Calculated properties

Crystal	Space group	Functional	Flatness of the equilibrium shape	Mean surface energy of the equilibrium shape [J/m²]
Sc$_{7}$Zr$_{11}$HgB$_{34}$Bi	No. 156	r²SCAN	9.09	0.79